With r2SCAN+rVV10, we obtain for LiSb$_3$O$_4$Cl$_2$ (space group #38) a compression modulus of 64 GPa.

Calculations on the cobalt manganese silicide Co$_2$MnSi (space group #44) with r²SCAN yield a compression modulus of 168 GPa.